{"formula": "reaction Ni(acac)2(g) + 2/3 Si3H8(g) → NiSi2(s) + 2 CH3C(O)CHCCH2(g) + 5/3 H2(g) + 2 H2O(g)", "case": "acac: acetylacetonate", "xc": "ωB97M-V with measured sublimation enthalpies and rev-vdW-DF2's formation energy of the solid", "remark": "this method missed its lab check", "reaction enthalpy at 298 K [eV]": 1.34}
{"formula": "amorphous InGaZnO4 with a low mass density of 4.75 g cm⁻³", "case": "Ga atom (bonded to 4 O; 3.82 Å from the defect) at interstitial H (charge -1; as a hydroxyl; nearest metals Zn at 2.5 Å, In at 2.6 Å, Zn at 2.6 Å, In at 3.0 Å and Zn at 3.0 Å)", "xc": "r2SCAN", "remark": "such values missed their lab check; a learned potential made the glass; it may ionize in a larger cell; metals trap two of the electrons, and in HSE06 such forms are almost never as stable as charge +1; the sign means little, as η is near 1", "quadrupole interaction constant C_Q of the ⁷¹Ga nucleus [MHz]": 8.7, "EFG asymmetry parameter η": 0.92}
{"formula": "β-gallia", "sg": "C2/m", "case": "nearest-neighbor v_O–Sn_Ga pair, charge +1, on the O site with 3 Ga at 1.84 to 1.94 Å and the Ga site with 4 O at 1.84 to 1.87 Å, atom: O with 2 Ga at 1.84 to 1.94 Å and 1 Sn at 2.05 Å, 2.0 Å from the defect", "xc": "r2SCAN ΔSCF", "remark": "such values missed their lab check", "O 1s binding energy shift with respect to the corresponding site in the pristine bulk [eV]": -0.06, "O 1s core-level binding energy shift relative to the average over O sites in the perfect crystal [eV]": 0.06, "initial-state contribution to the O 1s core-level shift relative to the same site in the perfect crystal [eV]": 0.20, "ΔEB(O 1s) due to final-state effects (vs. the same site in the pristine host) [eV]": -0.26}
{"formula": "gaseous FeF", "case": "name: iron monofluoride", "xc": "B2GP-PLYP-D3(BJ)//ωB97X-D3(BJ)", "remark": "the quartet is spin-contaminated, so the true gap may differ much; a ground state's spin is unsure", "electronic energy of the quartet relative to the sextet [eV]": 0.34}
{"formula": "cubic aluminium", "sg": "Fm-3m", "case": "W-O pair (W on Al's site and interstitial O), supercell of 108 sites, d_pair = 5.23 Å, no host neighbors in common, CN(O–Al) = 4", "xc": "r2SCAN", "d_min(O-Al) [Å]": 1.85}
{"formula": "vapor-phase ligand metathesis of Al(CH3)2Cl with SiCl4 giving Al(CH3)Cl2 and SiCl3CH3", "xc": "r2SCAN-D4//ωB97X-D3(BJ)", "remark": "not checked against measurements", "activation enthalpy at 298 K relative to the separated reactants on the singlet surface [kJ/mol]": 81.8}
{"formula": "Ga/Y co-substituted wurtzite AlN with cation-site fractions of 4.17% Ga and 4.17% Y", "case": "fully relaxed, single Al44Ga2Y2N48 SQS, single domain", "xc": "LDA", "remark": "not checked against measurements", "piezoelectric modulus e33 [C m⁻²]": 1.69, "piezoelectric modulus e31 [C m⁻²]": -0.68, "piezoelectric modulus e15 [C m⁻²]": -0.39, "e31,f [C m⁻²]": -1.25}
{"formula": "reaction Ir(C2H4)2(acac)(g) → Ir(s) + 2 C2H4(g) + 3/2 C2H2(g) + 2 CO(g) + 2 H2(g)", "case": "acac: acetylacetonate", "xc": "optB88-vdW//rev-vdW-DF2", "remark": "this method missed its lab check, putting depositions too far uphill", "electronic energy of reaction [eV]": 6.29, "thermodynamic driving force as ΔG of reaction at 200 °C, each gas at 1 bar [eV]": 0.84, "thermodynamic driving force as ΔG of reaction at 300 °C, each gas at 1 bar [eV]": -0.13, "thermodynamic driving force as ΔG of reaction at 400 °C, each gas at 1 bar [eV]": -1.09}
{"formula": "β-trisilicon tetranitride", "case": "point defect O_i", "xc": "r2SCAN", "nearest-neighbour O–N distance, charge state +1 [Å]": 1.34, "nearest-neighbour O–Si distance, charge state -1 [Å]": 1.77, "nearest-neighbour O–Si distance, charge state -2 [Å]": 1.76}
{"formula": "zinc-blende gallium(III) arsenide", "sg": "F-43m", "case": "vacancy on Ga's site, defect charge of -3", "xc": "r2SCAN", "remark": "a lower structure may have been missed; this charge state may not be the stable one", "vacancy–As distance (4 nearest As atoms) [Å]": 2.18}
{"formula": "individual copper atom adsorbed on Si(111) whose outermost atoms are each terminated by one chlorine atom", "xc": "PBEsol", "remark": "the same calculation in r2SCAN+rVV10 missed its lab check on metal adatoms", "adsorption energy relative to the free atom (negative = bound) [eV]": -2.393}
{"formula": "Mo(110) slab with a p(2×1) array of O adatoms in threefold-coordinated hollows (½ monolayer)", "case": "surface Mo atom (bonded to 2 O and 10 Mo, and to N of the adsorbate; 1.1 Å below the adsorbate-free surface's top heavy atom) beside reacted imidazole (split into C3H3N2 (on Mo) and H (on Mo)), surface coverage 0.89 nm⁻²", "xc": "r2SCAN+rVV10", "remark": "other products may be lower", "shortest Mo-O bond distance [Å]": 2.06, "d_max(Mo–O) [Å]": 2.09, "minimum bond distance r_min(Mo–Mo) [Å]": 2.64, "longest Mo–Mo bond [Å]": 3.20, "substrate–adsorbate bond distance d(Mo–N) [Å]": 2.17}
{"formula": "oxygen vacancy (V_O) close to the interface between amorphous Al2O3 and amorphous InGaZn4O7", "case": "with the Fermi level at the a-InGaZn4O7 VBM and O2 molecules as reference state, 1.9 Å into a-Al2O3 from interface 1, 4 aluminum neighbors", "xc": "HSE06", "remark": "one site in one model; not converged with the cell's size; a lower structure may be missing; not checked against measurements", "formation energy (q = +2) [eV]": -1.95}
{"formula": "Mo(110) (bare) against a-Si3N4 terminated by NH2 at 4.3 per nm² and NH at 4.3 per nm²", "case": "initial uptake of MoCl5 after the inhibitor imidazole (100 Pa; a layer with a one-molecule gap in each cell wherever it stays), partial pressure of the precursor: 10 Pa", "xc": "transition-state theory on r2SCAN+rVV10 (no better than guessing on published processes)", "remark": "this method missed its lab check on sticking probabilities; first steps on ideal surfaces, not a film's selectivity; one patch of a glass that a learned potential made; the slab has a lower form; this approach missed its lab check on selectivity; uptake on Mo(110) may be too high; uptake on Si3N4 is rough", "log10(R_Mo(110)/R_Si3N4) for uptake at 250 °C": 0.0, "log10(R_Mo(110)/R_Si3N4) for uptake at 400 °C": 0.1, "log10(R_Mo(110)/R_Si3N4) for uptake at 550 °C": 0.5}
{"formula": "V_O filled by two H in amorphous Ga-Zn-O, Ga:Zn = 2:1", "case": "per-site values, averaged", "xc": "HISS + transition-state theory with r2SCAN prefactors", "remark": "a learned potential made the glass; not checked against measurements", "order of magnitude (log10) of the per-second rate of the lowest-barrier H hop among the metals at 100 °C, charge state 0": 1.2, "order of magnitude (log10) of the per-second rate of the lowest-barrier H hop among the metals at 250 °C, charge state 0": 4.6, "order of magnitude (log10) of the per-second rate of the lowest-barrier H hop among the metals at 400 °C, charge state 0": 6.5}
{"formula": "cubic titanium mononitride", "sg": "Fm-3m", "xc": "PBEsol on rescaled r2SCAN geometries", "remark": "not checked against measurements", "bulk Sharvin conductance per unit area in the [001] direction at room temperature [×10¹⁵ S/m²]": 1.13}
{"formula": "CH3N(CH3)CH2C(CH3)O adsorbed on Cu(111)", "xc": "r2SCAN+rVV10//rev-vdW-DF2", "remark": "the same calculation in rev-vdW-DF2 missed its lab check", "adsorption energy E_ads (negative = bound) [eV]": -1.20, "formation energy ΔEf with respect to gaseous CH4, H2O, NH3 and H2 [eV]": 4.91}
{"formula": "indium zinc oxide (amorphous, 5 In per 1 Zn)", "case": "In atom (bonded to 4 O at 2.04 to 2.09 Å), melt-quench model no. 1, without defects", "xc": "r2SCAN", "remark": "such values missed their lab check, which had only other elements; a learned potential made the glass", "quadrupole coupling constant C_Q of ¹¹⁵In [MHz]": 167, "EFG asymmetry parameter η": 0.38}
{"formula": "reaction TiI* + H* → Ti* + HI* on Al-terminated γ-TiAl(110)", "xc": "harmonic transition-state theory on RPBE//rev-vdW-DF2", "remark": "no saddle was found on the path", "log10 of the site-normalized forward rate constant in s⁻¹ at unit coverages, 200 °C": -12.0, "log10 of the site-normalized forward rate constant in s⁻¹ at unit coverages, 300 °C": -7.3, "log10 of the site-normalized forward rate constant in s⁻¹ at unit coverages, 400 °C": -4.1}
{"formula": "m-HfO2 (space group P21/c) with substitutional Al at 12.5% and Ti at 6.25% of cation sites plus charge-compensating vacancies at 3.12% of O sites", "case": "zero pressure, one Hf26Al4Ti2O62 SQS", "xc": "r2SCAN+rVV10", "theoretical density [g/cm³]": 9.091, "effective phonon frequency of the polar modes [cm^-1]": 345}
{"formula": "the aqueous cleavage of the Si-O bond of Si(OSiH3)2F-OSiH3 (a cluster model of SiO2) by water (helped by HF)", "case": "3 further explicit waters, etchant at 1 mol/L, associative path", "xc": "ωB97M-V/SMD//B3LYP-D4", "remark": "this method missed its lab check", "electronic part (gas phase) of the Gibbs activation barrier at 25 °C [kJ/mol]": 19.6, "continuum solvation contribution to ΔG‡ at 25 °C [kJ/mol]": -17.1, "ZPE part of the Gibbs barrier (25 °C) [kJ/mol]": 2.1, "thermal enthalpy component of the free energy barrier at 25 °C [kJ/mol]": -4.9, "−TΔ‡S (25 °C) [kJ/mol]": 70.1}
{"formula": "Cu2O(100) with 5.6 bridging OH/nm² (model of native copper oxide)", "case": "(cyclopentadienyl)trimethoxohafnium adsorbed, 1.43 nm² surface unit cell, gas-phase pressure of 10 Pa", "xc": "transition-state theory on optB88-vdW//r2SCAN+rVV10", "remark": "not checked against measurements", "log10 θeq of the intact molecule at 250 °C, neglecting reactions": -6.6}
{"formula": "ferroelectric LN", "case": "point defect Mg_i", "xc": "r2SCAN with HSE06 band edges + a polaron self-interaction correction", "remark": "a lower state may be missing; the guest may have taken a host atom's site; such peaks were too low in GaN", "vertical emission energy for radiative hole capture by the +1 state [eV]": 3.81}
{"formula": "silanol-terminated SiO2(101) in the α-cristobalite structure, αOH = 4.9 OH/nm² (single silanols only)", "case": "reaction O-SiMe2(NMe2)* + O → O-SiMe2(NMeCH2)* + OH (hydrogen abstraction by a radical; following O-H* + SiMe2(NMe2)2 → O-SiMe2(NMe2)* + HNMe2; the grafted Si is bonded to one O of the surface), A = 1.63 nm² per surface cell", "xc": "r2SCAN+rVV10", "change in zero-point energy from the separated reactants to the separated products [eV]": -0.13}
{"formula": "rearranged form of amorphous Al2O3 with OH, after replacing 5.4 OH per nm² by Br", "case": "removal of one surface atom as AlBr3(g), 1.11 nm² cell", "xc": "r2SCAN+rVV10", "remark": "not checked against measurements; a rebuilt layer, which a real surface needn't reach; an upper bound; one patch of a glass that a learned potential made", "lowest removal energy found among the sites, with any ligands supplied by the surface [eV]": 5.16}
{"formula": "Si3N4/Si(001)", "case": "N atom (bonded to 4 Si at 1.78 to 1.98 Å; 3.0 Å from the defect's centre; 1.8 Å into the amorphous Si3N4 from the interface) at an N vacancy (charge 0; spin moment 1 μB; 3.3 Å into the amorphous Si3N4 from the interface) in a stack", "xc": "PBEsol ΔSCF on HSE06 geometries", "remark": "atoms' shifts narrowly missed their lab check; one small model of the interface; the mean of any spin-split line", "N 1s BE shift vs. the same atom without the defect [eV]": -0.14}
{"formula": "C40 TaSi2", "sg": "P6222", "xc": "r2SCAN", "length of lattice vector a [Å]": 4.7767, "c [Å]": 6.5566, "observed": "a = 4.77, c = 6.55 Å (C40)"}
{"formula": "gas-phase silylation MoH2Cp2 + SiH4 → MoH2(SiH3)Cp + CpH", "xc": "transition-state theory with Eckart tunneling on ωB97M-V//ωB97X-D3(BJ)", "remark": "not checked against measurements; part of the path wasn't followed, so the barrier may be higher; needs a change of spin, so may be far slower", "log10(k∞/cm³ molecule⁻¹ s⁻¹) at 100 °C on the singlet surface": -40.3, "log10(k∞/cm³ molecule⁻¹ s⁻¹) at 200 °C on the singlet surface": -33.1, "log10(k∞/cm³ molecule⁻¹ s⁻¹) at 300 °C on the singlet surface": -29.1, "log10(k∞/cm³ molecule⁻¹ s⁻¹) at 400 °C on the singlet surface": -26.6}
{"formula": "near-interface oxygen vacancy in a-SiO2/a-InGaZnO4, structural model 2", "case": "mixed Ga/In coordination (3 Ga, 1 In), 6.6 Å inside a-InGaZnO4 from interface 1", "xc": "TASK", "remark": "one site in one model; shallow levels aren't counted; a nearby site is lower; a lower state of another sort isn't counted; a lower structure may be missing", "lowest-formation-energy charge state with the Fermi level at the valence band edge of amorphous InGaZnO4 [e]": 2, "q at EF = E_CBM of amorphous InGaZnO4 [e]": 0.00}
{"formula": "free pair of neutral molybdenum and gold atoms", "case": "spin-polarized (unrestricted), lowest state found", "xc": "scalar-relativistic r2SCAN", "number of unpaired electrons (nα − nβ) at r = 2.4 Å": 5}
{"formula": "amorphous In-Ga-Zn oxide (In:Ga:Zn = 1:3:6)", "case": "O atom (bonded to 2 Ga and 1 Zn; 2.82 Å from the defect) at an O vacancy holding two H (charge 0; as two H on metals; the missing O was bonded to 1 In, 1 Ga and 1 Zn; nearest metals Ga at 2.2 Å, Zn at 2.2 Å, In at 2.3 Å, Zn at 3.3 Å and Zn at 3.5 Å)", "xc": "LAK on r2SCAN geometries", "remark": "such values missed their lab check; a learned potential made the glass", "¹⁷O quadrupolar coupling constant C_Q [MHz]": 4.08}
{"formula": "chlorine-terminated Ge(001)-2×1 surface", "case": "reaction P(SiH3)3(g) + Cl* → P(SiH3)2* + SiH3Cl(g) (exchange with a surface group; the two bonds swap partners) at a surface Ge atom, A = 2.56 nm² per surface cell", "xc": "RPBE//r2SCAN+rVV10", "remark": "not checked against measurements", "barrier height referenced to the adsorbed state [eV]": 1.44, "apparent activation energy (TS relative to the separated reactants) [eV]": 2.18, "reverse barrier from the adsorbed products [eV]": 0.65, "energetic span of the reaction path, desorption included (largest rise from any state to a later one) [eV]": 2.18}